Formula  Symmetry  Case  Functional  Remark  Result
MgIn2  No. 15  Cu_Mg center, 1 in 8  HSE  -  average DOS within approximately ±0.4 eV of the Fermi level 0.357 states/eV per atom
Ni3Cu2Ga  No. 12  -  WC  -  average DOS within approximately ±0.4 eV of the Fermi level 0.513 states/eV per atom
In3Ga3P2Sb4  No. 8  Si_In center (site 3 of 3), 1 in 9  GGA-PBEsol  -  average DOS within approximately ±0.4 eV of the Fermi level 0.140 states/eV per atom
Mg8Pd2Sn3  No. 65  -  r²SCAN  -  average DOS within approximately ±0.4 eV of the Fermi level 0.302 states/eV per atom
Cu10Sn3  P63/m  Ni substituting for Cu (site 1 of 4), 1 in 20  GGA-PBEsol  doubtful  average DOS within approximately ±0.4 eV of the Fermi level 0.257 states/eV per atom
Ag11CuSn3Sb  No. 25  -  r²SCAN  -  average DOS within approximately ±0.4 eV of the Fermi level 0.255 states/eV per atom
AgCu7  No. 65  neutral V_Ag center, 32-atom cell  r²SCAN  -  average DOS within approximately ±0.4 eV of the Fermi level 0.290 states/eV per atom
LaYCo4  No. 47  Rh_Co center (site 2 of 2), 1 in 16  GGA-PBEsol  -  average DOS within approximately ±0.4 eV of the Fermi level 0.992 states/eV per atom; near-EF spin polarization -49.29 %; total magnetic moment per cell 10.45 μ_B; maximum local spin moment 0.879 μ_B
Zr3MnAl3Si2  No. 189  neutral V_Zr center, 27-atom cell  HISS  -  average DOS within approximately ±0.4 eV of the Fermi level 0.364 states/eV per atom; near-EF spin polarization -5.65 %; total magnetic moment per cell 7.362 μ_B; maximum local spin moment 3.773 μ_B
alpha-ditantalum carbide  -  Rh_Ta center, 1 in 18  GGA-PBEsol  -  average DOS within approximately ±0.4 eV of the Fermi level 0.339 states/eV per atom
ordered HfSe1.4Te0.6  No. 156  neutral V_Te center (site 1 of 3), 45-atom cell  r²SCAN+SOC  -  average DOS within approximately ±0.4 eV of the Fermi level 0.292 states/eV per atom
NbCo2Ni2Ag  No. 44  -  DFT-LDA  -  average DOS within approximately ±0.4 eV of the Fermi level 1.045 states/eV per atom; near-EF spin polarization -11.93 %; maximum local spin moment 0.257 μ_B